First-principles data

Task: estimate the r2SCAN+rVV10 result for the band of the Si-O stretch of OH bonded to Si (the lower in wavenumber of 2 such; one mode per cell) at the reacting site after the step O-H* + SiMe3(NMe2) → O-SiMe2(NMe2)* + CH4 on a-SiO₂ terminated by OH at an areal density of 4.1 nm⁻² (simulation cell of 1.5 nm²) (remark: such values missed their lab check in r2SCAN+rVV10; one small patch, and a learned potential made the glass; noisy force constants; the product may have lower forms).
Answer: wave number (harmonic) 940 cm-1